First-principles data

Ru(10$\bar{1}$0) surface carrying 26.2 adsorbed oxygen atoms per nm², with no termination before adsorption, lateral cell area of 0.92 nm² by r2SCAN+rVV10 (remark: a rebuilt layer, which a real surface needn't reach; from a provisional projection; r2SCAN+rVV10's magnetism here may be an artefact) → average ICOHP per intact Ru–Ru back bond before the surface is modified, for a lifted surface Ru that goes on to bind 5 added O -1.75 eV, ICOHP_avg of the unbroken back bonds to Ru following modification (raised surface Ru bearing 5 added O) -0.03 eV
clean RuAl(110) surface after uptake of 1.0 O atoms/nm², lateral cell area of 1.00 nm² by r2SCAN+rVV10 (remark: from a provisional projection; r2SCAN+rVV10's magnetism here may be an artefact) → avg. ICOHP (Al–Ru back bonds, intact), before modification, surface Al binding 1 added O -1.89 eV, mean ICOHP per intact Al–Ru back bond in the modified surface, surface Al carrying 1 added O -1.56 eV